First-principles data

cubic In₇Te (space group Fm-3m, No. 225), uniaxially strained by +1.5% along [110], zero transverse strain / PBEsol (remark: doubtful: the k-mesh, or the interpolation on it, may be too coarse) / average DOS within approximately ±0.2 eV of the Fermi level: 0.385 states/eV per atom / E_strained − E_unstrained: 1.232 meV/atom / uniaxial stress (tension positive): 0.957 GPa
hexagonal Pb₂Ta (space group P6₂22, No. 180) / r²SCAN / average DOS within approximately ±0.2 eV of the Fermi level: 0.466 states/eV per atom